| crystal | space group | system | functional | remark | result |
|---|---|---|---|---|---|
| baddeleyite (zirconium oxide) | - | N incorporated on the O sublattice adjacent to Y incorporated on the Zr sublattice, charge +3, spin 1/2, on the O site with 3 Zr at a mean 2.09 Å, about C1 symmetry, nucleus: Y with 6 O at 2.16 to 2.35 Å, part of the defect, 3.63 Å from the atom with the most spin | r²SCAN on HSE06 geometries | the isotropic part lacks core polarization | isotropic part of the ⁸⁹Y hyperfine tensor -0.32 MHz; Y-89 axial HFCC b (A∥ = a_iso + 2b) -0.13 MHz |
| polar orthorhombic (Pca21) ZrO2 with Mg on 3.12% of the cation sites and Nb on 6.25% of the cation sites | - | stress-free, one quasi-random Zr29Nb2MgO64 cell, uniform polarization reversal through the tetragonal structure | r²SCAN | the same calculation in r2SCAN+rVV10 missed its lab check; real films switch at far lower fields | forward intrinsic coercive field (maximum-slope estimate from the switching path) 8.3 MV/cm; intrinsic coercive field from the maximum slope of the switching path, backward 8.7 MV/cm |
| wurtzite aluminum nitride | - | vanadium incorporated on the Al sublattice, charge -1, spin 3/2, about C1 symmetry, nucleus: Al with 4 N at 1.85 to 1.91 Å, 3.03 Å from the atom with the most spin, mean of 2 alike | r²SCAN on HSE06 geometries | - | quadrupole coupling constant C_Q(²⁷Al) -1.86 MHz; spin density integrated over the atom's Voronoi cell 0.006 electrons |
| intact Si–N bond near the interface between Si3N4 and Si(001) | - | 1.8 Å into the amorphous Si3N4 from interface 1, total charge 0, reaction: among the atoms of Si-N + H2O, a step that breaks Si-N and O-H and forms Si-O and N-H | RPBE + transition-state theory with a kT/h prefactor | one path at one site in one model; a more direct path may be much lower; not checked against measurements | base-10 logarithm of the zero-point-corrected forward rate in s⁻¹ at 125 °C -1.1; base-10 logarithm of the zero-point-corrected forward rate in s⁻¹ at 400 °C 4.8; decadic logarithm of the ZPVE-corrected rate constant of the reverse reaction in s⁻¹ at 125 °C -2.7; decadic logarithm of the ZPVE-corrected rate constant of the reverse reaction in s⁻¹ at 400 °C 3.9 |
| A-type lanthanum(III) oxide | - | Mg incorporated on the La sublattice | HSE06 | r2SCAN misplaces the host's 4f levels; the host's gap may be too narrow; not checked against measurements | (2+/+) CTL above the VBM 0.52 eV; (2+/+) CTL below the CBM 4.71 eV; (+/-) CTL above the VBM 1.33 eV; (+/-) CTL below the CBM 3.91 eV |
| monoclinic HfO2 | P21/c | C on O's site next to Si on Hf's site, on the O site with 3 Hf neighbours at a mean 2.08 Å, net spin 1 μB at charge +3 and 0 μB at charge +2 | HISS | it has rearranged away from the named sites; such values missed their lab check | E_em for electron capture at q = +3 (vertical, if radiative) 1.77 eV; vertical absorption energy for exciting an electron from the defect at charge +2 to the conduction band 4.88 eV |
| cubic zinc-blende AlN with 8.33% of the cations substituted by Be and 8.33% by Ge | - | zero external stress, random alloy modelled by one Al40Be4Ge4N48 SQS | LDA | not checked against measurements | energy relative to the wurtzite phase 19.2 meV per formula unit |
| GaF3 (amorphous) | - | ligand transfer F* + SiCl2(CH3)2 → Cl* + SiFCl(CH3)2, which hands Cl to a top Ga atom (originally bonded to 5 F), in-plane supercell area: 1.39 nm2 | r²SCAN+rVV10 | not checked against measurements; one site of one small amorphous model | energy of the most stable bound configuration located relative to reactants at infinite separation -1.46 eV; ΔE_r from the lowest-energy bound state found to the separated products 0.63 eV |
| amorphous ternary oxide containing gallium and zinc in a mole ratio of 1 to 2 | - | O atom (neighbours Zn at 1.90 Å (which has 4 O), Zn at 1.96 Å (4 O), Zn at 2.01 Å (3 O), Zn at 2.06 Å (5 O); 3.57 Å from the defect) at an O vacancy holding one H (charge -1; as H on metal; the missing O was bonded to 1 Ga and 3 Zn; nearest metals Zn at 1.8 Å, Zn at 1.9 Å, Zn at 1.9 Å, Ga at 2.3 Å and Zn at 3.2 Å) | HSE06 ΔSCF on r²SCAN geometries | not checked against measurements; a learned potential made the glass; metals trap two of the electrons, and in HSE06 such forms are almost never as stable as charge +1; without the cell's charged background, about 0.2 eV higher per unit of positive charge | O 1s XPS binding energy shift vs. the mean over O atoms in the defect-free film -0.93 eV |
| elementary step Al(CH3)3* → Al(CH3)2* + CH3* on CoAl(110) (Al/Co termination) precovered with 3.3 CH2CHCH2 per nm² | - | periodic surface cell of 0.91 square nanometres | harmonic transition-state theory on RPBE//rev-vdW-DF2 | only an estimate, as no saddle converged; DFT didn't follow the whole path; the reactant is unbound in this method, so this means little | 200 °C forward rate constant, log10(k/s⁻¹) 6.5; 300 °C forward rate constant, log10(k/s⁻¹) 7.5; 400 °C forward rate constant, log10(k/s⁻¹) 8.2 |
| polar Pca2₁ phase of Hf0.5Zr0.5O2 with 6.25 cat.% Sr and compensating vacancies on 3.12% of O sites | - | +2% biaxially strained (111) film, disorder represented by a single Hf15Zr15Sr2O62 SQS, concerted polarization flip along the tetragonal pathway | HSE06 on r²SCAN+rVV10 geometries | not checked against measurements; the tetragonal structure is distorted; the reversed state isn't stable | activation energy to reach the tetragonal phase 1.5 meV per formula unit |
| corundum (aluminium oxide) | - | Y incorporated on the Al sublattice adjacent to an O vacancy defect, μ_tot(q = +2) = 0 μB, μ_tot(q = +1) = 1 μB, q = +1 in a metastable atomic configuration | r²SCAN | such barriers missed their lab check, and real ones can be far lower | ΔE_b for electron capture, q = +2 (classical, from potential energy curves along the configuration coordinate) 1.63 eV; Marcus activation energy for electron capture by the defect in charge state +2 1.38 eV; classical barrier for hole capture at charge state +1 (configuration-coordinate diagram) 0.45 eV; E_b (Marcus), hole capture, q = +1 0.40 eV |
| a shorted capacitor of wurtzite Al0.67Sc0.33N (0001) between Ti-ended TiN(111) electrodes | - | 8 cation planes thick, ordered alloy with zigzag chains of the rarer cation, rock-salt TiN strained to fit the film, single domain, with Y in place of all the outermost cations at its top interface | RPBE on r²SCAN+rVV10 geometries | not checked against measurements; the electrode is strained by up to 5.6%; an interface reacted; carriers spilled into the film in r2SCAN+rVV10, so barriers and fields reflect a pinned band edge, not the interface | polarisation-induced change in mean electron barrier Δφ_n (both interfaces, up state minus down state) 0.26 eV |
| gas-phase dissociative ionization e⁻ + SiF3(OtBu) → SiF3⁺ + OtBu + 2 e⁻ | - | - | CCSD(T)//ωB97X-D3(BJ) | not checked against measurements | thermodynamic threshold (T = 0 K) 14.69 eV |
| oxygen vacancy in amorphous In2O3 | - | S2 (180-atom structural model) | DD-PBE0 | a learned potential made the glass; not checked against measurements | E_C − ε(+2/0) with each charge state at its lowest-energy site -0.50 eV |
| interstitial W atom in a-SiC:H with 42% H | - | mean of per-cell minimum-energy sites | PBEsol on r²SCAN geometries | not checked against measurements; the glass is a bond-switching model; charge or spin leaves the guest in some cells; inside a band | (3+/2+) CTL above the VBM -1.01 eV |